DFT results

We ran r2SCAN+SOC on Nb2V3Mo in #166 and found that its computed bandgap is 0.0 eV.

When PbSiP2 in #122 is calculated with GAM (remark: doubtful: the gap is so narrow that the bands may be crossed or inverted), the computed bandgap is 0.0 eV.